Relaxed structures from a DFT study of the etch step (*N)SiF3 + HF(g) + NH3(g) → *NH + NH3(g) + SiF4(g) (HF breaking the last Si-N back bond, with NH3 as the proton's relay; once the site has reacted with 2 HF; the site also has a dative bond to *NH2) on β-Si3N4(10-10) with 4.5 NH2 and 4.5 NH per nm²

They can include metastable forms, forms that only their symmetry keeps from distorting, and reference structures, such as a clean host or a free molecule. Many lattices were held, and may come from another functional. Learned potentials proposed many of the starting structures, and made any amorphous part.

A slab (4 F, 34 H, 54 N and 36 Si atoms), relaxed in r2SCAN+rVV10 with the first 48 atoms held:
128
Lattice="11.5584 0 0 -1.5723 11.451 0 0 0 25" pbc="T T F"
H 10.957 0.417 6
H 8.768 2.325 6
H 6.58 4.234 6
H 4.391 6.142 6
H 2.203 8.051 6
H 0.014 9.96 6
H 4.838 0.961 7.159
H 2.649 2.869 7.159
H 0.461 4.778 7.159
H 9.831 6.686 7.159
H 7.642 8.595 7.159
H 5.454 10.504 7.159
Si 10.872 0.317 7.477
Si 8.683 2.225 7.477
Si 6.495 4.134 7.477
Si 4.306 6.042 7.477
Si 2.118 7.951 7.477
Si -0.071 9.859 7.477
N 5.232 0.477 7.955
N 9.247 0.663 7.975
N 3.044 2.386 7.955
N 7.058 2.571 7.975
N 0.855 4.294 7.955
N 4.87 4.48 7.975
N 10.225 6.203 7.955
N 2.681 6.388 7.975
N 8.037 8.111 7.955
N 0.493 8.297 7.975
N 5.848 10.02 7.955
N 9.863 10.205 7.975
N 0.355 1.511 8.179
N 9.725 3.42 8.179
N 7.536 5.328 8.179
N 5.348 7.237 8.179
N 3.159 9.145 8.179
N 0.971 11.054 8.179
Si 1.998 1.187 8.629
Si -0.191 3.095 8.629
Si 9.18 5.003 8.629
Si 6.991 6.912 8.629
Si 4.803 8.82 8.629
Si 2.614 10.729 8.629
Si 6.138 1.516 8.997
Si 3.95 3.425 8.997
Si 1.761 5.333 8.997
Si -0.427 7.242 8.997
Si 8.943 9.15 8.997
Si 6.754 11.059 8.997
N 7.259 0.605 9.943
N 5.076 2.519 9.933
N 2.885 4.423 9.933
N 0.686 6.316 9.948
N 10.051 8.228 9.943
N 7.862 10.142 9.944
N 2.116 1.246 10.378
N -0.046 3.214 10.355
N 9.283 5.087 10.353
N 7.09 6.986 10.362
N 4.912 8.893 10.353
N 2.703 10.798 10.376
Si 1.062 2.292 11.307
Si 10.42 4.183 11.304
Si 8.217 6.073 11.313
Si 6.02 7.97 11.326
Si 3.88 9.909 11.308
Si 3.279 0.388 11.358
Si 5.239 2.689 11.647
Si 7.392 0.752 11.665
Si 3.035 4.564 11.652
Si 0.812 6.442 11.681
Si 10.178 8.334 11.668
Si 7.973 10.267 11.664
N 6.856 2.329 12.139
N 4.673 4.249 12.123
N 2.462 6.131 12.117
H 0.909 8.731 12.123
N 9.636 9.939 12.094
N 9.015 0.393 12.178
N 0.218 7.982 12.189
N 0.108 1.263 12.333
N 4.21 1.489 12.289
N 2.047 3.298 12.319
N -0.205 5.216 12.292
N 9.129 7.147 12.293
N 6.943 9.058 12.289
N 4.772 11.012 12.265
N 9.519 3.152 12.357
N 7.35 5.056 12.413
N 5.143 6.945 12.413
N 3.116 8.883 12.45
N 0.8 11.039 12.639
Si -0.908 11.15 12.718
H 2.696 2.658 12.797
Si 10.06 1.597 12.852
Si 7.904 3.491 12.866
Si 5.725 5.403 12.912
Si 3.512 7.282 12.869
H 4.572 1.063 13.135
H 7.121 8.733 13.23
H 4.923 10.703 13.215
H -0.384 5.13 13.289
H 9.266 6.852 13.25
H 2.852 9.405 13.279
H 1.636 3.918 14.073
F 2.758 11.051 14.349
Si 1.102 11.027 14.383
N -0.831 10.947 14.499
N 10.106 1.396 14.576
N 7.758 3.318 14.571
N 5.681 5.359 14.618
N 3.277 7.092 14.586
H -1.17 10.053 14.84
H 7.384 2.457 14.941
H 2.397 7.5 14.895
H 0.194 0.241 14.951
H 9.265 1.023 14.994
H 10.326 2.282 15.039
H 6.268 4.641 15.032
H 8.544 3.648 15.123
N 1.501 4.234 15.051
H 2.005 5.117 15.15
H 4.779 5.439 15.069
F 2.621 0.979 15.19
H 0.233 4.284 15.212
F 10.647 4.261 15.204
H 4.011 7.504 15.154
F 1.133 9.608 15.169
H 1.937 3.544 15.656

A slab (4 F, 34 H, 54 N and 36 Si atoms), relaxed in r2SCAN+rVV10 with the first 48 atoms held:
128
Lattice="11.5584 0 0 -1.5723 11.451 0 0 0 25" pbc="T T F"
H 10.957 0.417 6
H 8.768 2.325 6
H 6.58 4.234 6
H 4.391 6.142 6
H 2.203 8.051 6
H 0.014 9.96 6
H 4.838 0.961 7.159
H 2.649 2.869 7.159
H 0.461 4.778 7.159
H 9.831 6.686 7.159
H 7.642 8.595 7.159
H 5.454 10.504 7.159
Si 10.872 0.317 7.477
Si 8.683 2.225 7.477
Si 6.495 4.134 7.477
Si 4.306 6.042 7.477
Si 2.118 7.951 7.477
Si -0.071 9.859 7.477
N 5.232 0.477 7.955
N 9.247 0.663 7.975
N 3.044 2.386 7.955
N 7.058 2.571 7.975
N 0.855 4.294 7.955
N 4.87 4.48 7.975
N 10.225 6.203 7.955
N 2.681 6.388 7.975
N 8.037 8.111 7.955
N 0.493 8.297 7.975
N 5.848 10.02 7.955
N 9.863 10.205 7.975
N 0.355 1.511 8.179
N 9.725 3.42 8.179
N 7.536 5.328 8.179
N 5.348 7.237 8.179
N 3.159 9.145 8.179
N 0.971 11.054 8.179
Si 1.998 1.187 8.629
Si -0.191 3.095 8.629
Si 9.18 5.003 8.629
Si 6.991 6.912 8.629
Si 4.803 8.82 8.629
Si 2.614 10.729 8.629
Si 6.138 1.516 8.997
Si 3.95 3.425 8.997
Si 1.761 5.333 8.997
Si -0.427 7.242 8.997
Si 8.943 9.15 8.997
Si 6.754 11.059 8.997
N 7.258 0.604 9.94
N 5.074 2.52 9.933
N 2.882 4.419 9.937
N 0.686 6.32 9.946
N 10.051 8.23 9.94
N 7.863 10.144 9.943
N 2.115 1.238 10.376
N -0.052 3.199 10.354
N 9.293 5.086 10.356
N 7.099 6.987 10.363
N 4.918 8.893 10.355
N 2.708 10.798 10.377
Si 1.064 2.285 11.307
Si 10.428 4.181 11.308
Si 8.224 6.071 11.314
Si 6.026 7.972 11.326
Si 3.884 9.91 11.308
Si 3.281 0.39 11.359
Si 5.229 2.684 11.649
Si 7.393 0.75 11.658
Si 3.026 4.552 11.661
Si 0.812 6.44 11.68
Si 10.177 8.333 11.665
Si 7.973 10.268 11.662
N 6.854 2.326 12.126
N 4.667 4.243 12.14
N 2.461 6.129 12.117
H 0.904 8.736 12.104
N 9.635 9.937 12.091
N 9.015 0.395 12.171
N 0.218 7.983 12.182
N 0.116 1.256 12.341
N 4.215 1.48 12.291
N 2.01 3.316 12.307
N -0.221 5.232 12.295
N 9.123 7.153 12.303
N 6.948 9.056 12.298
N 4.783 11.005 12.268
N 9.528 3.15 12.37
N 7.354 5.046 12.405
N 5.148 6.94 12.407
N 3.127 8.88 12.451
N 0.806 11.027 12.637
Si -0.904 11.141 12.716
Si 7.904 3.48 12.849
Si 10.068 1.588 12.853
Si 5.731 5.401 12.909
Si 3.515 7.276 12.855
H 2.52 2.753 12.983
H 4.599 1.036 13.118
H 9.406 6.754 13.19
H 7.239 8.649 13.178
H 5.008 10.641 13.184
H -0.134 4.937 13.265
H 2.856 9.398 13.281
Si 1.11 11.015 14.377
F 2.764 11.052 14.353
N -0.818 10.921 14.498
N 10.117 1.358 14.573
N 7.73 3.271 14.554
N 5.714 5.377 14.617
N 3.284 7.062 14.572
H -1.149 10.019 14.824
H 7.329 2.407 14.887
H 2.344 7.327 14.858
H 0.195 0.2 14.958
H 9.25 1.078 15.01
H 10.47 2.195 15.041
H 6.255 4.631 15.041
H 2.55 4.873 14.979
H 8.493 3.568 15.149
F -0.316 4.032 15.108
H 4.836 5.558 15.083
H 3.929 7.596 15.148
F 2.62 0.978 15.179
H 2.523 3.23 15.212
F 1.151 9.604 15.179
H 0.731 4.068 15.284
N 2.107 4.112 15.5
H 2.335 4.25 16.479

A slab (4 F, 34 H, 54 N and 36 Si atoms), relaxed in r2SCAN+rVV10 with the first 48 atoms held:
128
Lattice="11.5584 0 0 -1.5723 11.451 0 0 0 25" pbc="T T F"
H 10.957 0.417 6
H 8.768 2.325 6
H 6.58 4.234 6
H 4.391 6.142 6
H 2.203 8.051 6
H 0.014 9.96 6
H 4.838 0.961 7.159
H 2.649 2.869 7.159
H 0.461 4.778 7.159
H 9.831 6.686 7.159
H 7.642 8.595 7.159
H 5.454 10.504 7.159
Si 10.872 0.317 7.477
Si 8.683 2.225 7.477
Si 6.495 4.134 7.477
Si 4.306 6.042 7.477
Si 2.118 7.951 7.477
Si -0.071 9.859 7.477
N 5.232 0.477 7.955
N 9.247 0.663 7.975
N 3.044 2.386 7.955
N 7.058 2.571 7.975
N 0.855 4.294 7.955
N 4.87 4.48 7.975
N 10.225 6.203 7.955
N 2.681 6.388 7.975
N 8.037 8.111 7.955
N 0.493 8.297 7.975
N 5.848 10.02 7.955
N 9.863 10.205 7.975
N 0.355 1.511 8.179
N 9.725 3.42 8.179
N 7.536 5.328 8.179
N 5.348 7.237 8.179
N 3.159 9.145 8.179
N 0.971 11.054 8.179
Si 1.998 1.187 8.629
Si -0.191 3.095 8.629
Si 9.18 5.003 8.629
Si 6.991 6.912 8.629
Si 4.803 8.82 8.629
Si 2.614 10.729 8.629
Si 6.138 1.516 8.997
Si 3.95 3.425 8.997
Si 1.761 5.333 8.997
Si -0.427 7.242 8.997
Si 8.943 9.15 8.997
Si 6.754 11.059 8.997
N 7.255 0.603 9.941
N 5.077 2.523 9.937
N 2.877 4.413 9.945
N 0.691 6.326 9.943
N 10.051 8.23 9.934
N 7.858 10.135 9.935
N 2.112 1.24 10.381
N -0.056 3.193 10.356
N 9.302 5.095 10.361
N 7.104 6.998 10.361
N 4.919 8.904 10.35
N 2.703 10.803 10.377
Si 1.063 2.284 11.311
Si 10.43 4.183 11.308
Si 8.228 6.088 11.314
Si 6.025 7.98 11.321
Si 3.889 9.92 11.309
Si 3.28 0.393 11.365
Si 7.97 10.27 11.649
Si 7.389 0.753 11.664
Si 5.233 2.684 11.657
Si 3.03 4.557 11.671
Si 0.82 6.454 11.673
Si 10.18 8.344 11.654
N 9.024 0.401 12.127
N 6.864 2.336 12.144
N 4.671 4.245 12.144
N 2.459 6.13 12.131
H 0.913 8.743 12.078
N 9.636 9.949 12.063
N 0.222 7.996 12.167
N 4.214 1.481 12.305
N 1.986 3.337 12.308
N -0.219 5.243 12.31
N 9.142 7.157 12.301
N 6.953 9.061 12.281
N 4.773 11.019 12.27
N 0.119 1.272 12.371
N 9.539 3.154 12.382
N 7.353 5.063 12.398
N 5.143 6.951 12.395
N 3.119 8.885 12.433
N 0.793 11.026 12.64
Si -0.914 11.144 12.708
Si 10.052 1.577 12.843
Si 7.908 3.506 12.854
Si 5.729 5.417 12.906
Si 3.512 7.289 12.862
H 4.635 0.999 13.092
H 2.355 2.876 13.133
H 0.158 4.777 13.127
H 9.463 6.734 13.162
H 7.078 8.784 13.245
H 2.841 9.394 13.264
H 4.881 10.8 13.254
Si 1.073 10.924 14.376
F 2.726 10.982 14.362
N 9.995 1.265 14.547
N -0.851 10.863 14.482
N 7.755 3.39 14.574
N 5.695 5.399 14.609
N 3.308 7.106 14.571
H -1.209 9.955 14.763
H 9.117 0.876 14.886
H 7.767 2.439 14.929
H 2.338 7.059 14.863
H 0.181 0.127 14.976
F 7.147 0.563 15.138
H 5.297 2.813 15.061
H 8.435 3.943 15.084
H 6.27 4.725 15.093
H 4.85 5.702 15.075
H 3.77 7.804 15.144
F 1.105 9.493 15.128
H 10.277 2.024 15.157
F 2.585 0.83 15.284
H 6.268 1.154 15.38
H 4.334 1.566 15.571
N 5.249 2.001 15.675
H 5.33 2.346 16.625

A slab (31 H, 53 N and 35 Si atoms), relaxed in r2SCAN+rVV10 with the first 48 atoms held:
119
Lattice="11.5584 0 0 -1.5723 11.451 0 0 0 25" pbc="T T F"
H 10.957 0.417 6
H 8.768 2.325 6
H 6.58 4.234 6
H 4.391 6.142 6
H 2.203 8.051 6
H 0.014 9.96 6
H 4.838 0.961 7.159
H 2.649 2.869 7.159
H 0.461 4.778 7.159
H 9.831 6.686 7.159
H 7.642 8.595 7.159
H 5.454 10.504 7.159
Si 10.872 0.317 7.477
Si 8.683 2.225 7.477
Si 6.495 4.134 7.477
Si 4.306 6.042 7.477
Si 2.118 7.951 7.477
Si -0.071 9.859 7.477
N 5.232 0.477 7.955
N 9.247 0.663 7.975
N 3.044 2.386 7.955
N 7.058 2.571 7.975
N 0.855 4.294 7.955
N 4.87 4.48 7.975
N 10.225 6.203 7.955
N 2.681 6.388 7.975
N 8.037 8.111 7.955
N 0.493 8.297 7.975
N 5.848 10.02 7.955
N 9.863 10.205 7.975
N 0.355 1.511 8.179
N 9.725 3.42 8.179
N 7.536 5.328 8.179
N 5.348 7.237 8.179
N 3.159 9.145 8.179
N 0.971 11.054 8.179
Si 1.998 1.187 8.629
Si -0.191 3.095 8.629
Si 9.18 5.003 8.629
Si 6.991 6.912 8.629
Si 4.803 8.82 8.629
Si 2.614 10.729 8.629
Si 6.138 1.516 8.997
Si 3.95 3.425 8.997
Si 1.761 5.333 8.997
Si -0.427 7.242 8.997
Si 8.943 9.15 8.997
Si 6.754 11.059 8.997
N 7.255 0.605 9.939
N 5.065 2.513 9.937
N 2.872 4.411 9.94
N 0.69 6.324 9.941
N 10.051 8.232 9.942
N 7.865 10.143 9.942
N 2.113 1.254 10.361
N -0.071 3.163 10.365
N 9.299 5.079 10.364
N 7.105 6.986 10.365
N 4.933 8.902 10.359
N 2.744 10.818 10.362
Si 3.266 0.384 11.31
Si 1.042 2.238 11.327
Si 10.418 4.157 11.316
Si 8.225 6.069 11.317
Si 6.037 7.976 11.326
Si 3.895 9.921 11.306
Si 7.39 0.754 11.66
Si 5.21 2.659 11.656
Si 3 4.533 11.662
Si 0.805 6.442 11.671
Si 10.161 8.354 11.674
Si 7.997 10.278 11.665
H 0.845 8.758 12.018
N 9.013 0.403 12.139
N 6.842 2.332 12.118
N 4.638 4.22 12.134
N 2.445 6.107 12.132
N 9.642 9.951 12.117
N 0.207 7.977 12.178
N 4.198 1.44 12.298
N 1.968 3.314 12.305
N -0.232 5.23 12.313
N 9.12 7.147 12.316
N 6.951 9.064 12.305
N 4.778 11.005 12.31
N 0.14 1.222 12.409
N 9.534 3.131 12.399
N 7.343 5.04 12.399
N 5.151 6.934 12.403
N 3.135 8.861 12.422
N 0.793 10.907 12.461
Si 10.078 1.551 12.87
Si 7.906 3.467 12.865
Si 5.711 5.365 12.862
Si 3.508 7.26 12.853
Si -0.864 11.104 12.884
H 4.628 0.971 13.088
H 2.343 2.859 13.13
H 0.171 4.744 13.106
H 9.52 6.679 13.121
H 7.32 8.612 13.134
H 2.534 9.309 13.1
H 5.215 10.496 13.071
H 1.281 10.904 13.354
N 10.049 1.257 14.571
N 7.829 3.181 14.567
N 5.627 5.116 14.574
N 3.275 7.039 14.553
N -0.796 10.908 14.6
H 4.718 5.379 14.947
H 2.335 6.82 14.855
H -0.427 10.009 14.89
H 9.148 1.452 14.996
H 6.922 3.429 14.954
H 10.774 1.735 15.095
H 8.546 3.655 15.106
H 6.329 5.639 15.09
H 9.873 11.068 15.062
H 3.708 7.687 15.199

A slab (4 F, 34 H, 54 N and 36 Si atoms), relaxed in r2SCAN+rVV10 with the first 48 atoms held:
128
Lattice="11.5584 0 0 -1.5723 11.451 0 0 0 25" pbc="T T F"
H 10.957 0.417 6
H 8.768 2.325 6
H 6.58 4.234 6
H 4.391 6.142 6
H 2.203 8.051 6
H 0.014 9.96 6
H 4.838 0.961 7.159
H 2.649 2.869 7.159
H 0.461 4.778 7.159
H 9.831 6.686 7.159
H 7.642 8.595 7.159
H 5.454 10.504 7.159
Si 10.872 0.317 7.477
Si 8.683 2.225 7.477
Si 6.495 4.134 7.477
Si 4.306 6.042 7.477
Si 2.118 7.951 7.477
Si -0.071 9.859 7.477
N 5.232 0.477 7.955
N 9.247 0.663 7.975
N 3.044 2.386 7.955
N 7.058 2.571 7.975
N 0.855 4.294 7.955
N 4.87 4.48 7.975
N 10.225 6.203 7.955
N 2.681 6.388 7.975
N 8.037 8.111 7.955
N 0.493 8.297 7.975
N 5.848 10.02 7.955
N 9.863 10.205 7.975
N 0.355 1.511 8.179
N 9.725 3.42 8.179
N 7.536 5.328 8.179
N 5.348 7.237 8.179
N 3.159 9.145 8.179
N 0.971 11.054 8.179
Si 1.998 1.187 8.629
Si -0.191 3.095 8.629
Si 9.18 5.003 8.629
Si 6.991 6.912 8.629
Si 4.803 8.82 8.629
Si 2.614 10.729 8.629
Si 6.138 1.516 8.997
Si 3.95 3.425 8.997
Si 1.761 5.333 8.997
Si -0.427 7.242 8.997
Si 8.943 9.15 8.997
Si 6.754 11.059 8.997
N 7.259 0.602 9.941
N 5.075 2.517 9.93
N 2.884 4.418 9.934
N 0.69 6.318 9.948
N 10.05 8.229 9.943
N 7.864 10.145 9.944
N 2.113 1.249 10.379
N -0.047 3.219 10.356
N 9.281 5.091 10.352
N 7.088 6.992 10.363
N 4.906 8.893 10.356
N 2.699 10.797 10.378
Si 1.061 2.297 11.311
Si 10.42 4.191 11.302
Si 8.217 6.081 11.31
Si 6.017 7.977 11.329
Si 3.873 9.908 11.312
Si 3.274 0.389 11.359
Si 5.238 2.676 11.641
Si 7.393 0.75 11.661
Si 3.033 4.563 11.653
Si 0.824 6.448 11.683
Si 10.182 8.337 11.668
Si 7.978 10.273 11.663
N 6.859 2.329 12.124
N 4.673 4.233 12.124
N 2.482 6.135 12.106
H 0.91 8.738 12.14
N 9.639 9.942 12.096
N 9.017 0.398 12.18
N 0.221 7.986 12.184
N 0.102 1.269 12.331
N 4.21 1.485 12.286
N 2.033 3.311 12.328
N -0.21 5.231 12.287
N 9.128 7.152 12.298
N 6.947 9.064 12.287
N 4.775 11.01 12.263
N 9.511 3.164 12.354
N 7.339 5.068 12.405
N 5.145 6.961 12.433
N 3.105 8.893 12.463
N 0.796 11.046 12.645
Si -0.912 11.158 12.721
Si 10.056 1.611 12.851
H 2.644 2.693 12.87
Si 7.89 3.5 12.856
Si 5.699 5.403 12.879
Si 3.495 7.3 12.908
H 4.57 1.062 13.135
H 9.327 6.81 13.23
H 7.149 8.727 13.218
H 4.927 10.699 13.213
H -0.429 5.171 13.278
H 2.826 9.436 13.273
H 1.548 4.129 14.07
F 2.755 11.068 14.35
Si 1.096 11.058 14.39
N -0.842 10.981 14.504
N 10.092 1.446 14.579
N 7.674 3.329 14.556
N 5.451 5.314 14.591
N 3.171 7.193 14.601
H 0.193 0.287 14.948
H 7.436 2.409 14.897
H 1.744 5.527 14.939
H -1.176 10.093 14.866
H 9.276 1.027 15.005
H 10.267 2.348 15.03
H 5.842 4.453 14.97
N 1.363 4.573 14.985
H 8.414 3.734 15.126
H 5.934 6.069 15.072
H 3.791 6.583 15.123
H 2.955 8.042 15.107
F 2.622 1.019 15.175
F 10.518 4.373 15.169
H 0.128 4.5 15.158
F 1.126 9.66 15.208
H 1.881 4.059 15.69

A slab (4 F, 34 H, 54 N and 36 Si atoms), relaxed in r2SCAN+rVV10 with the first 48 atoms held:
128
Lattice="11.5584 0 0 -1.5723 11.451 0 0 0 25" pbc="T T F"
H 10.957 0.417 6
H 8.768 2.325 6
H 6.58 4.234 6
H 4.391 6.142 6
H 2.203 8.051 6
H 0.014 9.96 6
H 4.838 0.961 7.159
H 2.649 2.869 7.159
H 0.461 4.778 7.159
H 9.831 6.686 7.159
H 7.642 8.595 7.159
H 5.454 10.504 7.159
Si 10.872 0.317 7.477
Si 8.683 2.225 7.477
Si 6.495 4.134 7.477
Si 4.306 6.042 7.477
Si 2.118 7.951 7.477
Si -0.071 9.859 7.477
N 5.232 0.477 7.955
N 9.247 0.663 7.975
N 3.044 2.386 7.955
N 7.058 2.571 7.975
N 0.855 4.294 7.955
N 4.87 4.48 7.975
N 10.225 6.203 7.955
N 2.681 6.388 7.975
N 8.037 8.111 7.955
N 0.493 8.297 7.975
N 5.848 10.02 7.955
N 9.863 10.205 7.975
N 0.355 1.511 8.179
N 9.725 3.42 8.179
N 7.536 5.328 8.179
N 5.348 7.237 8.179
N 3.159 9.145 8.179
N 0.971 11.054 8.179
Si 1.998 1.187 8.629
Si -0.191 3.095 8.629
Si 9.18 5.003 8.629
Si 6.991 6.912 8.629
Si 4.803 8.82 8.629
Si 2.614 10.729 8.629
Si 6.138 1.516 8.997
Si 3.95 3.425 8.997
Si 1.761 5.333 8.997
Si -0.427 7.242 8.997
Si 8.943 9.15 8.997
Si 6.754 11.059 8.997
N 7.26 0.607 9.946
N 5.075 2.517 9.927
N 2.88 4.417 9.929
N 0.691 6.32 9.946
N 10.049 8.227 9.942
N 7.863 10.144 9.945
N 2.119 1.25 10.378
N -0.045 3.216 10.356
N 9.281 5.087 10.354
N 7.09 6.992 10.364
N 4.906 8.885 10.358
N 2.703 10.794 10.378
Si 1.064 2.295 11.31
Si 10.427 4.192 11.305
Si 8.221 6.081 11.312
Si 6.024 7.976 11.333
Si 3.881 9.909 11.315
Si 3.28 0.389 11.358
Si 5.24 2.677 11.634
Si 3.023 4.567 11.643
Si 7.397 0.762 11.67
Si 0.827 6.456 11.68
Si 10.183 8.339 11.667
Si 7.979 10.28 11.664
N 6.858 2.347 12.132
N 4.659 4.234 12.1
N 2.488 6.145 12.102
H 0.912 8.747 12.139
N 9.642 9.945 12.088
N 9.022 0.407 12.181
N 0.225 7.993 12.183
N 0.118 1.263 12.335
N 4.213 1.489 12.288
N 2.033 3.313 12.326
N -0.2 5.234 12.284
N 9.135 7.15 12.297
N 6.948 9.07 12.284
N 4.776 11.019 12.265
N 9.527 3.164 12.365
N 7.342 5.07 12.414
N 5.166 6.95 12.449
N 3.124 8.893 12.475
N 0.808 11.041 12.643
Si -0.901 11.149 12.721
Si 10.074 1.606 12.861
H 2.654 2.689 12.851
Si 7.914 3.498 12.874
Si 5.702 5.376 12.857
Si 3.514 7.296 12.911
H 4.589 1.05 13.121
H 9.315 6.825 13.238
H 4.908 10.732 13.225
H -0.425 5.184 13.275
H 7.07 8.8 13.25
H 2.871 9.435 13.295
H 1.576 4.128 14.088
Si 1.107 11.048 14.387
F 2.767 11.091 14.353
N -0.822 10.934 14.5
N 10.161 1.401 14.585
N 7.902 3.216 14.564
N 5.432 5.143 14.552
N 3.219 7.171 14.613
H 5.009 4.27 14.834
H -1.14 10.026 14.824
H 0.174 0.205 14.956
H 9.235 1.299 14.99
H 10.522 2.266 14.997
N 1.413 4.588 14.998
H 1.865 5.513 14.955
H 7.025 3.192 15.058
H 8.621 3.706 15.091
F 10.559 4.541 15.143
H 3.958 6.72 15.138
H 2.872 7.998 15.086
F 2.611 1.007 15.178
H 0.148 4.6 15.152
H 6.162 5.403 15.202
F 1.167 9.639 15.19
H 1.872 4.038 15.717

A slab (4 F, 34 H, 54 N and 36 Si atoms), relaxed in r2SCAN+rVV10 with the first 48 atoms held:
128
Lattice="11.5584 0 0 -1.5723 11.451 0 0 0 25" pbc="T T F"
H 10.957 0.417 6
H 8.768 2.325 6
H 6.58 4.234 6
H 4.391 6.142 6
H 2.203 8.051 6
H 0.014 9.96 6
H 4.838 0.961 7.159
H 2.649 2.869 7.159
H 0.461 4.778 7.159
H 9.831 6.686 7.159
H 7.642 8.595 7.159
H 5.454 10.504 7.159
Si 10.872 0.317 7.477
Si 8.683 2.225 7.477
Si 6.495 4.134 7.477
Si 4.306 6.042 7.477
Si 2.118 7.951 7.477
Si -0.071 9.859 7.477
N 5.232 0.477 7.955
N 9.247 0.663 7.975
N 3.044 2.386 7.955
N 7.058 2.571 7.975
N 0.855 4.294 7.955
N 4.87 4.48 7.975
N 10.225 6.203 7.955
N 2.681 6.388 7.975
N 8.037 8.111 7.955
N 0.493 8.297 7.975
N 5.848 10.02 7.955
N 9.863 10.205 7.975
N 0.355 1.511 8.179
N 9.725 3.42 8.179
N 7.536 5.328 8.179
N 5.348 7.237 8.179
N 3.159 9.145 8.179
N 0.971 11.054 8.179
Si 1.998 1.187 8.629
Si -0.191 3.095 8.629
Si 9.18 5.003 8.629
Si 6.991 6.912 8.629
Si 4.803 8.82 8.629
Si 2.614 10.729 8.629
Si 6.138 1.516 8.997
Si 3.95 3.425 8.997
Si 1.761 5.333 8.997
Si -0.427 7.242 8.997
Si 8.943 9.15 8.997
Si 6.754 11.059 8.997
N 7.259 0.606 9.94
N 5.073 2.519 9.929
N 2.882 4.406 9.93
N 0.686 6.318 9.943
N 10.051 8.231 9.934
N 7.862 10.146 9.94
N 2.129 1.262 10.386
N -0.087 3.173 10.353
N 9.298 5.09 10.363
N 7.107 6.997 10.365
N 4.92 8.902 10.355
N 2.706 10.804 10.388
Si 1.063 2.29 11.311
Si 10.433 4.185 11.317
Si 8.235 6.088 11.315
Si 6.031 7.984 11.325
Si 3.893 9.92 11.317
Si 3.284 0.407 11.381
Si 5.235 2.685 11.639
Si 3.016 4.558 11.646
Si 7.403 0.766 11.657
Si 0.821 6.448 11.676
Si 10.183 8.348 11.654
Si 7.981 10.285 11.655
N 6.865 2.351 12.102
N 4.667 4.249 12.114
N 2.476 6.135 12.093
H 0.911 8.746 12.1
N 9.645 9.956 12.063
N 9.027 0.415 12.166
N 0.225 7.995 12.163
N 4.243 1.48 12.319
N 1.979 3.354 12.275
N -0.223 5.249 12.309
N 9.135 7.166 12.314
N 6.958 9.071 12.29
N 4.794 11.022 12.274
N 0.13 1.27 12.373
N 9.541 3.166 12.409
N 7.36 5.061 12.409
N 5.156 6.952 12.407
N 3.161 8.889 12.476
N 0.809 11.035 12.657
Si -0.899 11.145 12.726
Si 10.079 1.593 12.873
Si 7.912 3.487 12.854
Si 5.728 5.4 12.856
Si 3.505 7.277 12.872
H 4.723 0.954 13.045
H 9.535 6.696 13.118
H 1.586 3.581 13.195
H 7.22 8.692 13.191
H 5.029 10.659 13.187
H 0.005 4.94 13.255
H 2.858 9.403 13.295
H 3.485 2.703 14.08
Si 1.103 10.889 14.397
F 2.755 11.002 14.362
N 7.808 3.166 14.549
N -0.832 10.8 14.486
N 10.152 1.354 14.591
N 5.612 5.227 14.592
N 3.247 7.007 14.556
H -1.174 9.873 14.722
F 1.266 4.369 14.774
H 2.432 6.438 14.775
H 6.879 3.21 14.949
H 2.414 3.813 14.942
H 4.895 5.875 14.941
H 0.209 0.03 15.032
H 9.241 1.423 15.034
H 10.747 2.059 15.025
N 3.434 3.244 14.953
H 4.25 3.877 14.976
H 8.452 3.67 15.148
H 6.484 5.415 15.072
F 1.17 9.421 15.062
H 3.298 7.792 15.193
F 2.582 0.687 15.43
H 3.464 2.582 15.72
